When Al10Si2O19 (Pm) is calculated with r²SCAN (remark: signs depend on the cell's orientation), the piezoelectric stress coefficient (e31) is -0.02 C/m², the piezoelectric stress coefficient (e32) is -0.11 C/m², the piezoelectric stress coefficient (e33) is 0.38 C/m² and the piezoelectric stress coefficient (e35) is -0.29 C/m².